Q: What does RPBE give for an As dangling bond (backed by one Al, one Ga and one In) near the interface of Al2O3 on As-terminated In0.5Ga0.5As(001) (1.1 Å into the In0.5Ga0.5As from interface 1, the upper As-terminated (001) face of In0.5Ga0.5As against Al2O3, total charge 0, reaction: among the atoms of As• + H2O, a step that breaks O-H and forms As-H) (remark: one path at one site in one model; a more direct path may be much lower; may include a change elsewhere in the stack; not checked against measurements)?
A: The forward barrier height is 0.32 eV.

Q: What does HSE06 give for Co migration by the interstitial mechanism in zinc-blende SiGe (F-43m) (an ordered alloy, path: the lowest for long-range travel, charge +1) (remark: a rival form or path lies close; not checked against measurements)?
A: The lowest principal value of the migration dipole tensor, P_saddle − ⟨P_ground⟩ with the ground state averaged over its orientations (positive when it dilates the lattice) is 1.1 eV, the middle eigenvalue of ΔP = P_saddle − ⟨P_ground state⟩, with ⟨ ⟩ the average over orientations (positive for lattice expansion) is 1.8 eV and the maximum eigenvalue of the elastic dipole difference P_saddle − ⟨P_gs⟩, with ⟨ ⟩ the average over orientations (positive = expansive) is 4.0 eV.

Q: What does rev-vdW-DF2//r2SCAN+rVV10 give for AlEt3 adsorbed on hydroxylated monoclinic HfO2(-111), with 2.3 terminal OH, 2.3 bridging OH and 2.3 H2O per nm² (non-dissociative adsorption, θ = 0.76 nm⁻²) (remark: not checked against measurements; counts from the monomer, though the vapour can be largely dimers; a bond of the surface opens)?
A: The electronic adsorption energy ΔE_ads, exothermic negative is -1.52 eV.

Task: estimate the PBEsol on HSE06 geometries result for interstitial F next to interstitial F in 4H-SiC (P63mc) (4H polytype, charge -1, spin 1/2, about Cs symmetry, nucleus: Si with 4 C at 1.85 to 1.89 Å, 4.41 Å from the atom with the most spin) (remark: this charge is never the stable one).
Answer: net unpaired spin inside the atomic Voronoi polyhedron 0.006 electrons